Computed values

formula & symmetry & functional & remark & excess enthalpy over a mechanical mixture of P42/mnm PbO₂ and P42/mnm SiO₂ [meV per atom] \\
\hline
tetragonal PbSiO₄ & I4₁md & PET-OMAD-S (machine-learned potential) & doubtful: the cell and its end members may not have kept one structure & 193.4 \\
orthorhombic Pb₃SiO₈ & Immm & DFT (PBEsol) & doubtful: the cell and its end members may not have kept one structure & 122.4 \\
orthorhombic PbSi₃O₈ & Immm & DFT (r2SCAN) & doubtful: the cell and its end members may not have kept one structure & 221.6 \\